DFT results

We ran r2SCAN on SrGeN2 [I-42d] and found that its density-of-states mass of the electrons is 0.31 mₑ, its electron mass in the lightest direction is 0.29 mₑ, its electron mass in the heaviest direction is 0.32 mₑ, its electrons' distance to the next band at their edge is 0.87 eV, its density-of-states mass of the holes is 2.10 mₑ and its hole mass in the lightest direction is 0.72 mₑ.